Computed values

Crystal	Symmetry	Case	Method	Result
A15 Nb3Ge	Pm-3n	Zn substituting for Nb, 1 in 24	r²SCAN	lattice constant a 5.140 Å; mean distance from the doped site to its 14 nearest neighbours 3.013 Å; change in volume per atom -0.413 %
ZnBeTe2	Pmn21, #31	Se at the Te position (next to 1 Be and 3 Zn), 1 in 16	r²SCAN	lattice constant a 4.135 Å; lattice constant b 8.286 Å; lattice constant c 5.861 Å; mean distance from the doped site to its 4 nearest neighbours 2.429 Å; change in volume per atom -1.433 %